Calculated properties

Calculations on LaAuOS (P21) with r²SCAN (remark: doubtful: the cell may not be fully relaxed) yield a calculated width of the largest electronic gap close to E_F of 2.301 eV and a calculated occupied-unoccupied gap of 2.301 eV.
Calculations on Ni8Cu3 (C2/m) with PBEsol yield a minimum optical phonon frequency ω_min at the Γ point (imaginary modes negative) of 104.1 cm-1.
With r²SCAN, we obtain for Hf3RhCu2Al3 (P31m) an average DOS within approximately ±0.4 eV of the Fermi level of 0.575 states/eV per atom.
Calculations on the (100) surface of Sr2ZnPAs (Cmc21) (6.3 Å film) with PBEsol yield a calculated smallest direct gap of 0.275 eV.
With AM05, we obtain for the (112̄0) surface plane of MgTi₂C (P6₃/mmc) (film 7.7 angstroms in thickness) (remark: doubtful: it includes the strain energy of another functional's geometry) a surface energy γ of 2.30 J m-2.
With r²SCAN+rVV10, we obtain for a neutral Cr vacancy in Hf2CrRh (P4/mmm) (32-atom cell) an average DOS within approximately ±0.4 eV of the Fermi level of 0.607 states/eV per atom, a spin polarization ratio near the Fermi energy of -48.10 %, a total spin moment per cell of 7.936 μB and a maximum local spin moment of 2.584 μB.
Calculations on In incorporated on the Pd sublattice (InPd) (next to 2 Pd, 6 Ru and 4 Ta) in Ta₂Ru₃Pd₃ (Pmmm) (1-in-12 replacement) with LDA yield an average DOS within approximately ±0.4 eV of the Fermi level of 0.706 states/eV per atom.
With r²SCAN, we obtain for the (110) surface plane of Sc₃Ag₂Ga₄ (C2/m) (film 11.8 angstroms in thickness) an average DOS within approximately ±0.2 eV of the Fermi level of 0.456 states/eV per atom.
With r²SCAN, we obtain for the (100) surface plane of NiSi₂P₃ (Imm2) (film 7.0 angstroms in thickness) an ionization energy of 5.49 eV.
Calculations on Nb₄N₅ (I4/m) with r²SCAN yield a formation energy from the elements of -1.23 eV/atom.
With r²SCAN, we obtain for a (100)-oriented film of Co₃PtPd₂ (≈11-Å-thick layer with the outermost Pd substituted by Cu, indices in the ordered crystal's lattice basis) an average DOS within approximately ±0.2 eV of the Fermi level of 0.720 states/eV per atom, a spin polarization ratio near the Fermi energy of -63.44 % and a maximum local spin moment of 2.145 μB.
Calculations on the (101) surface of Ta4VMn5 (P4/mmm) (8.8 Å film) with r²SCAN+rVV10 yield an average DOS within approximately ±0.2 eV of the Fermi level of 0.602 states/eV per atom.
With PBEsol, we obtain for a (10-10) film of LuAgSn (about 8 Å thick, with Au for the outermost Ag) a mean NN distance of 2.827 Å, a thickness between the outermost atoms of 6.857 Å and a d_NN between a substituted site and the rest of the film of 2.733 Å.
With SG4, we obtain for a neutral Ca-on-Ru antisite defect (CaRu) in Ca₂RuZn₃ (R3̄m) (24-atom host supercell) an average DOS within approximately ±0.4 eV of the Fermi level of 0.566 states/eV per atom.
Calculations on a neutral Ag-on-Au antisite defect (AgAu) (next to 6 Ag, 4 Au and 2 Ga) in Au₅Ag₆Ga (C2/m) (36-atom simulation cell, with respect to the elemental phases) with LDA (remark: doubtful: it includes the strain energy of another functional's geometry) yield an E_form of 0.05 eV.
Calculations on NbAgIn₂ (P4/mmm) with r²SCAN yield a cell length a of 4.375 Å and a cell parameter along the c axis of 4.043 Å.
Calculations on the (0001) surface plane of MgPd₄Sn₂ (R3̄m) (film 14.5 angstroms in thickness) with r²SCAN yield an average DOS within approximately ±0.2 eV of the Fermi level of 0.468 states/eV per atom.
Calculations on Cd₂Hg₃Se₂S₃ (Cm) with PBEsol yield a calculated band gap of 0.00 eV.
With PBEsol, we obtain for Cu incorporated on the Ca sublattice (CuCa) in Sr₄CaO₅ (I4/m) (1-in-4 replacement) a total spin moment per cell of 1 μB and a maximum local spin moment of 0.535 μB.
Calculations on In incorporated on the Ti sublattice (InTi) in Hf₂TiSiC₄ (P3m1) (1-in-4 replacement) with r²SCAN yield a cell length a of 3.405 Å, a cell parameter along the c axis of 11.19 Å, an average bond length at the dopant site (4 nearest neighbors) of 2.226 Å and a lattice volume change on a per-atom basis of 1.678 %.
With HSE06, we obtain for a neutral Rb-on-Au antisite in RbK3Au2P2 (Pm) (32-atom cell) a calculated width of the largest electronic gap close to E_F of 1.252 eV and a calculated occupied-unoccupied gap of 1.252 eV.
With r²SCAN, we obtain for the (100) surface of Cu8Ge (I4/mmm) (7.6 Å film) a mean NN distance of 2.454 Å, a slab thickness d between the centres of the outermost atoms of 6.127 Å and a shortest interatomic distance of 2.438 Å.
Calculations on the (112̄0) surface plane of TiNb₃C₃ (R3m) (film 7.7 angstroms in thickness) with HSEsol yield a workfunction of 3.49 eV.
Calculations on the (100) surface of SrRuSi3 (I4mm) (8.4 Å film) with HSE06 yield a workfunction of 3.55 eV.
With r²SCAN, we obtain for the (100) surface plane of V₂Mo₅ (C2/m) (film 9.6 angstroms in thickness) a calculated band gap of 0.00 eV.
With PET-OMAD-S (machine-learned potential), we obtain for Pt₄ZnIn₂Ga (Fmm2) a volume per atom of 15.8 Å3/atom.
Calculations on the (100) surface plane of TiNi₃Al₄ (I4/mmm) (film 3.9 angstroms in thickness) with HSE06 yield a total magnetic moment per atom of 0.26 μB per atom.
Calculations on Rb substituting for Ba in Ba2LaTaO6 (C2/m) (25% Rb) with PBEsol yield a total spin moment per cell of 1 μB and a maximum local spin moment of 0.257 μB.
With PBEsol, we obtain for neutral interstitial Ni (Niᵢ) in NiZnAs (P4/nmm) (24-atom simulation cell, with respect to the elemental phases) an E_form of 0.33 eV.
With r²SCAN, we obtain for neutral interstitial B (Bᵢ) in YPd₃AuB (P3̄1m) (36-atom simulation cell, with respect to the elemental phases) an E_form of 1.82 eV.
With vdW-DF-cx, we obtain for the (010) surface plane of KBr₂ (C2/m) (film 7.4 angstroms in thickness) an ionization energy of 5.71 eV.
With r²SCAN+rVV10, we obtain for the (010) surface of Sr3Al2Ge2 (Immm) (4.8 Å film) an average DOS within approximately ±0.2 eV of the Fermi level of 0.912 states/eV per atom.